Computed values

* Hg2CdTe3 (C2), under biaxial strain of +2.4% in the (001) plane, other dimensions fixed: DFT-LDA energy relative to the unstrained cell 7.131 meV/atom, mean in-plane stress, positive in tension 1.563 GPa
* ScTaSe2Te2 (P3m1), uniaxial [11-20] strain of +1%: PBE+D3(BJ) energy relative to the unstrained cell 0.377 meV/atom, uniaxial stress, positive in tension 0.558 GPa
* FeB-type hafnium monosilicide, sheared by +1.5% between the [001] and [010] axes: SevenNet-l3i5 (machine-learned potential) energy relative to the unstrained cell 0.729 meV/atom, shear stress 0.908 GPa
* Mn2ZrTiO6 (R3), -0.75% (0001) biaxial strain: rigid-ion Morse (force field) energy relative to the unstrained cell 1.426 meV/atom, mean in-plane stress, positive in tension -2.545 GPa
* GeSiN2O (Cm), -2.4% biaxial strain in the (001) plane: SCAN energy relative to the unstrained cell 13.92 meV/atom, mean in-plane stress, positive in tension -7.367 GPa
* In4N3As (Amm2), -2% (010) biaxial strain: GFN1-xTB (tight binding) energy relative to the unstrained cell 4.307 meV/atom, mean in-plane stress, positive in tension -1.758 GPa
* PbMg2SeTe2 (Imm2), uniaxial [010] strain of -1%: BLYP+D3 energy relative to the unstrained cell 0.136 meV/atom, uniaxial stress, positive in tension -0.116 GPa
* rhombohedral bismuth iron oxide, uniaxial [0001] strain of +1%: MACE-MPA-0 (machine-learned potential) energy relative to the unstrained cell 0.464 meV/atom, uniaxial stress, positive in tension 1.152 GPa
* YSc2N3 (Cmcm), -2.25% uniaxial strain along [010]: PET-OMat-S (machine-learned potential) energy relative to the unstrained cell 2.211 meV/atom, uniaxial stress, positive in tension -1.888 GPa
* Ti6CN5 (P2/m), under biaxial strain of +2.4% in the (001) plane, other dimensions fixed: CHGNet 0.3.0 (machine-learned potential) energy relative to the unstrained cell 19.24 meV/atom, mean in-plane stress, positive in tension 12.30 GPa
* YAuCu4 (F-43m), +4.5% (001) biaxial strain: SevenNet-l3i5 (machine-learned potential) energy relative to the unstrained cell 23.56 meV/atom, mean in-plane stress, positive in tension 5.115 GPa
* PtNiGeSi (P21/m), sheared by +6.75% between the [001] and [010] axes: SevenNet-l3i5 (machine-learned potential) energy relative to the unstrained cell 4.024 meV/atom, shear stress 1.393 GPa
* PtPdSe2S2, two-dimensional crystal, in-plane ε_xx = ε_yy = +0.8%: AM05 energy relative to the unstrained cell 1.453 meV/atom, mean in-plane stress, positive in tension 1.078 N/m
* Ge3Si (R-3m), +3% biaxial strain in the (0001) plane, other dimensions held: Tersoff (force field) energy relative to the unstrained cell 23.83 meV/atom, mean in-plane stress, positive in tension 5.428 GPa
* SnSi5C6 (P3m1), -0.75% (10-10) biaxial strain: PET-MAD-S 1.6 (machine-learned potential) energy relative to the unstrained cell 1.916 meV/atom, mean in-plane stress, positive in tension -3.664 GPa
* MgZn2O3 (P3m1), +2.25% (0001) biaxial strain: GGA-PBE energy relative to the unstrained cell 7.442 meV/atom, mean in-plane stress, positive in tension 4.218 GPa
* HfTiO4 (hafnium titanate) (Pmn21), under biaxial strain of +2.25% in the (001) plane, other dimensions fixed: GGA-PBEsol (remark: doubtful) energy relative to the unstrained cell 15.10 meV/atom
* MgZnSiO4 (Imma), +1.6% biaxial strain in the (001) plane, other dimensions held: GGA-PBEsol energy relative to the unstrained cell 5.174 meV/atom, mean in-plane stress, positive in tension 5.517 GPa
* Hf4Co7Ge6 (Im-3m), -1.5% (110) biaxial strain: PET-OMat-S (machine-learned potential) energy relative to the unstrained cell 7.206 meV/atom, mean in-plane stress, positive in tension -5.525 GPa
* Zn2Sc2O5 (P63/mmc), -1.5% biaxial strain in the (11-20) plane: rigid-ion Morse (force field) energy relative to the unstrained cell 3.368 meV/atom, mean in-plane stress, positive in tension -2.883 GPa
* Mn3Ir (P63/mmc), +2.4% (10-10) biaxial strain: PET-OMAD-S (machine-learned potential) energy relative to the unstrained cell 20.93 meV/atom, mean in-plane stress, positive in tension 12.02 GPa
* Cd2SSe (P3m1), +2.25% (0001) biaxial strain: GGA-PBEsol energy relative to the unstrained cell 6.952 meV/atom, mean in-plane stress, positive in tension 1.871 GPa
* SiO2 (P6422), +1.6% biaxial strain in the (0001) plane, other dimensions held: non-SCC DFTB (tight binding) energy relative to the unstrained cell 6.223 meV/atom, mean in-plane stress, positive in tension 4.686 GPa
* ZnAl2O4 spinel (Fd-3m), -1.2% biaxial strain in the (001) plane: SevenNet-0 (machine-learned potential) energy relative to the unstrained cell 2.167 meV/atom, mean in-plane stress, positive in tension -2.993 GPa